Computed values

Q: What does r2SCAN+rVV10 give for an atomically thin sheet of orthorhombic WMoO6 (space group Amm2) (3 monolayers) (remark: doubtful)?
A: The work function φ is 9.00 eV.